First-principles data

- Zr2FeAl3 [R-3m]: r²SCAN magnetic moment 0.3 Bohr magnetons per atom
- monoclinic K2NpCl6 [C2/m]: r2SCAN+U magnetic moment 0.3 Bohr magnetons per atom
- rhombohedral Na4Pm3TbS8 [R-3m]: r²SCAN energy above hull (E_hull) 2 meV/atom, crystal density 4.12 g/cm3
- tetragonal Sc5CuAl4 [P4/mmm]: r²SCAN 400–700 nm absorption cross section per volume of a sphere in water in the small-particle limit 17 μm²/μm³, 700–1350 nm absorption cross section per volume of a sphere in water in the small-particle limit 5.2 μm²/μm³
- monoclinic PdAuTeO6 [C2/c]: r²SCAN electron DOS mass mde 2.3 m₀, effective conduction band density of states (300 K) 8.5e+19 cm^-3, CB1–CB2 separation within the CBM spin channel 0.08 eV, effective mass of holes 2.5 m₀, DOS effective mass m*_DOS (holes) 4.1 m₀, Nv at 300 K 2.1e+20 cm^-3
- orthorhombic CaAgSb [Pnma]: r²SCAN ∂Eg/∂p -26.2 meV/GPa, computed V(dE_g/dV) 1.46 eV, computed rate of change of the minimum vertical gap with the natural logarithm of volume -0.91 eV, bulk modulus B 56.0 GPa
- WRhIr2 [Ama2]: r²SCAN C44 206 GPa, C55 160 GPa, C66 168 GPa
- orthorhombic Ba4Pt3Ge [Pmm2]: r²SCAN first-neighbor distance r(Pt–Ge) 2.52 Å, dNN(Pt–Pt) 2.84 Å, first-neighbor distance r(Ba–Pt) 3.16 Å
- monoclinic Mg4Ir2B3 [C2/m]: r²SCAN dNN(B–B) 1.69 Å, first-neighbor distance r(Ir–B) 1.99 Å, first-neighbor distance r(Mg–B) 2.35 Å
- monoclinic C14H19NO [Pc]: r2SCAN+rVV10 a-axis hole effective mass 2.1 m₀, effective mass of holes along c* 38 m₀, b-axis hole effective mass 43 m₀
- monoclinic HfTi6Mn2 [C2/m]: r²SCAN bulk modulus B0 135 GPa
- hexagonal SrRh6Si4 [P-6m2]: r²SCAN cell volume per atom 15 A^3/atom
- monoclinic C3H5N5O2 [C2/c]: r2SCAN+rVV10 shifted to the HSE06 gap nb(589 nm) 1.61, refractive index n at 28° from [100] (λ = 589 nm) 1.68, refractive index (589 nm, 31° from c) 1.83
- tetragonal SrMg2Ir2 [I4/mmm]: r²SCAN ε2 at 3 eV excluding the intraband (Drude) term 14, ε2 at 5 eV excluding the intraband (Drude) term 5.3
- hexagonal tungsten ditelluride (WTe2) [P-6m2]: r2SCAN + spin-orbit coupling valence-band spin splitting 46 meV, spin splitting ΔCB 34 meV
- rhombohedral ZnCrF6 [R-3]: r2SCAN+U average Zn Bader charge 1.58 e, average Cr Bader charge 2.36 e, average F Bader charge -0.66 e